Mo3Al intermetallic in Pm-3n, freestanding 0.6-nm-diameter nanowire oriented along the [111] direction, 16 atoms per repeat, as Al4Mo12; r2SCAN meta-GGA (remark: this method missed its lab check on elements' work functions; magnetic here, unlike the bulk, perhaps spuriously); electron work function: 3.85 eV
Ta in Im-3m, free-standing 3.04 nm thick (110) film, 13 atomic layers; r2SCAN meta-GGA (remark: this method missed its lab check on elements' work functions); electron work function: 4.84 eV
bare Mo(110) surface, inhibitor layer of pivalic acid (bound by tBuCOOH → C5H9O* + O* + ½ H2), 1.54 nm² cell, 0.7 molecules per nm²; r²SCAN+rVV10 (remark: the first product reacted further); E_vac − E_F: 4.33 eV
HCOO(ads) on Cu(111), 0.9 nm² cell; rev-vdW-DF2; Φ(θ = 7.8 nm⁻²): 4.74 eV; average net Bader charge on each adsorbate at 7.8 nm^-2: -0.58 e; Φ(θ = 8.9 nm⁻²): 5.80 eV; average net Bader charge on each adsorbate at 8.9 nm^-2: -0.57 e; Φ(θ = 10.0 nm⁻²): 6.47 eV; average net Bader charge on each adsorbate at 10.0 nm^-2: -0.57 e
Au in Fm-3m, freestanding 0.87-nm-diameter nanowire oriented along the [100] direction, 14 atoms per repeat; PBEsol on rescaled r²SCAN geometries (remark: this method missed its lab check on elements' work functions; partly reconstructed from the ideal cut); electron work function: 5.38 eV
an adlayer of atomic I on N/Ti-terminated TiN(100), 1.07 nm² cell; rev-vdW-DF2; Φ(θ = 6.5 nm⁻²): 5.56 eV; average net Bader charge on each adsorbate at 6.5 nm^-2: -0.37 e; Φ(θ = 7.5 nm⁻²): 5.45 eV; average net Bader charge on each adsorbate at 7.5 nm^-2: -0.33 e; Φ(θ = 8.4 nm⁻²): 5.35 eV; average net Bader charge on each adsorbate at 8.4 nm^-2: -0.31 e
pseudomorphic Mo on Au(100), 1 monolayer; r²SCAN+rVV10; E_vac − E_F: 4.98 eV; shortest distance between the first layer and substrate Au atoms: 2.79 Å; q_Bader per atom (first layer): 0.43 e; abs(m_s) per atom in the topmost layer, Hirshfeld partitioning: 0.26 Bohr magnetons; d-band centre of the outermost atomic layer, referenced to the Fermi energy: -0.22 eV
adlayer of NH on the Al termination of NiAl(100), 1.0 nm² cell; rev-vdW-DF2 (remark: the surface itself rearranges); Φ(θ = 6.0 nm⁻²): 2.73 eV; average net Bader charge on each adsorbate at 6.0 nm^-2: -1.67 e; Φ(θ = 8.0 nm⁻²): 2.63 eV; average net Bader charge on each adsorbate at 8.0 nm^-2: -1.67 e; Φ(θ = 12.1 nm⁻²): 2.44 eV; average net Bader charge on each adsorbate at 12.1 nm^-2: -1.66 e
pseudomorphic Ni film on the bare Ta-terminated θ-TaN(0001) surface, 1 monolayer; r²SCAN+rVV10 (remark: the slab's magnetism may be an artefact); E_vac − E_F: 3.80 eV; shortest distance between the first layer and substrate Ta atoms: 2.52 Å; q_Bader per atom (first layer): -0.47 e; abs(m_s) per atom in the topmost layer, Hirshfeld partitioning: 0.00 Bohr magnetons; d-band centre of the outermost atomic layer, referenced to the Fermi energy: -1.35 eV
Ru in P63/mmc, freestanding 0.94 nm thick membrane with (10-10) surface orientation, made, 8 atomic layers, both faces Ru-terminated and cut 0.78 Å above the next layer; r2SCAN meta-GGA (remark: this method missed its lab check on elements' work functions; magnetic here, unlike the bulk, perhaps spuriously); electron work function: 4.71 eV
Ag(111) substrate with a pseudomorphic Ni coating, 1 monolayer; r²SCAN+rVV10; E_vac − E_F: 4.88 eV; shortest distance between the first layer and substrate Ag atoms: 2.65 Å; q_Bader per atom (first layer): 0.05 e; abs(m_s) per atom in the topmost layer, Hirshfeld partitioning: 0.87 Bohr magnetons; d-band centre of the outermost atomic layer, referenced to the Fermi energy: -1.44 eV
niobium arsenide (NbAs) in I41md, freestanding 0.69 nm thick membrane with (100) surface orientation, made, 4 atomic layers; RPBE on rescaled r²SCAN geometries (remark: this method missed its lab check on elements' work functions); electron work function: 4.41 eV
initially unpassivated nickel (111) surface with sulfur adsorbed to an areal density of 14.4 atoms/nm², 0.62 nm² cell; r²SCAN+rVV10 (remark: a rebuilt layer, which a real surface needn't reach; this method missed its lab check on level shifts); φ: 5.36 eV; shift in work function (ΔΦ) caused by the surface modification: 0.41 eV
cobalt silicide (CoSi2) in Fm-3m, freestanding 1.23 nm thick membrane with (111) surface orientation, made, 12 atomic layers, both faces Si-terminated and cut 0.77 Å above the next Co layer, with 8.2 H atoms/nm² adsorbed in an ordered layer on the top face; PBEsol on rescaled r²SCAN geometries (remark: this method missed its lab check on elements' work functions); WF (avg. of top and bottom faces): 4.67 eV
Al3Ti intermetallic in I4/mmm, freestanding 0.46 nm thick membrane with (112) surface orientation, made, D022 structure, 2 atomic layers; RPBE on rescaled r²SCAN geometries (remark: this method missed its lab check on elements' work functions); electron work function: 4.09 eV
layer of surface-bound methylcyclopentadienyl groups on (111)-oriented iridium, 1.03 nm² cell; rev-vdW-DF2; Φ(θ = 1.0 nm⁻²): 4.63 eV; average net Bader charge on each adsorbate at 1.0 nm^-2: -0.08 e; Φ(θ = 1.9 nm⁻²): 4.00 eV; average net Bader charge on each adsorbate at 1.9 nm^-2: -0.19 e; Φ(θ = 2.9 nm⁻²): 3.64 eV; average net Bader charge on each adsorbate at 2.9 nm^-2: -0.28 e
atomic N adlayer on the Si-terminated ZrSi2(021) surface (c < a < b), 0.92 nm² cell; rev-vdW-DF2 (remark: the surface itself rearranges); Φ(θ = 17.5 nm⁻²): 4.77 eV; average net Bader charge on each adsorbate at 17.5 nm^-2: -2.07 e; Φ(θ = 18.6 nm⁻²): 5.18 eV; average net Bader charge on each adsorbate at 18.6 nm^-2: -2.06 e
adlayer of NO on the Si termination of NbSi2(10-12), 1.53 nm² cell; rev-vdW-DF2 (remark: the surface itself rearranges; at best metastable in rev-vdW-DF2); Φ(θ = 7.8 nm⁻²): 5.93 eV; average net Bader charge on each adsorbate at 7.8 nm^-2: -1.66 e; Φ(θ = 9.8 nm⁻²): 6.21 eV; average net Bader charge on each adsorbate at 9.8 nm^-2: -1.74 e; Φ(θ = 10.4 nm⁻²): 5.94 eV; average net Bader charge on each adsorbate at 10.4 nm^-2: -1.45 e
an adlayer of atomic P on Si-terminated Mo5Si3(110), 1.01 nm² cell; rev-vdW-DF2 (remark: lies above a mixture of thinner and denser layers in rev-vdW-DF2); Φ(θ = 9.9 nm⁻²): 4.89 eV; average net Bader charge on each adsorbate at 9.9 nm^-2: -0.47 e
pseudomorphic Ni on Re(0001), 1 monolayer; r²SCAN+rVV10; E_vac − E_F: 4.33 eV; shortest distance between the first layer and substrate Re atoms: 2.54 Å; q_Bader per atom (first layer): -0.10 e; abs(m_s) per atom in the topmost layer, Hirshfeld partitioning: 0.70 Bohr magnetons; d-band centre of the outermost atomic layer, referenced to the Fermi energy: -1.67 eV
layer of Br adatoms on the Al-terminated (110) face of gamma-phase TiAl, 1.37 nm² cell; rev-vdW-DF2 (remark: the surface itself rearranges); Φ(θ = 4.4 nm⁻²): 4.96 eV; average net Bader charge on each adsorbate at 4.4 nm^-2: -0.78 e; Φ(θ = 5.8 nm⁻²): 5.15 eV; average net Bader charge on each adsorbate at 5.8 nm^-2: -0.76 e; Φ(θ = 7.3 nm⁻²): 5.24 eV; average net Bader charge on each adsorbate at 7.3 nm^-2: -0.75 e
Al3Sc intermetallic in Pm-3m, freestanding 0.78-nm-diameter nanowire oriented along the [110] direction, 16 atoms per repeat, as Al12Sc4; RPBE on rescaled r²SCAN geometries (remark: this method missed its lab check on elements' work functions); electron work function: 3.68 eV
bare W(110) surface, inhibitor layer of trimethoxy(phenyl)silane (bound by SiPh(OMe)3 → SiC9H13O3* + ½ H2), 1.48 nm² cell, 0.7 molecules per nm²; r²SCAN+rVV10; E_vac − E_F: 3.57 eV
adlayer of OH on the Si termination of NiSi2(111), 1.15 nm² cell; rev-vdW-DF2 (remark: the surface itself rearranges; may be far too high, as forms that rebuild the surface were set aside); Φ(θ = 13.0 nm⁻²): 3.88 eV; average net Bader charge on each adsorbate at 13.0 nm^-2: -0.79 e; Φ(θ = 15.6 nm⁻²): 4.18 eV; average net Bader charge on each adsorbate at 15.6 nm^-2: -0.79 e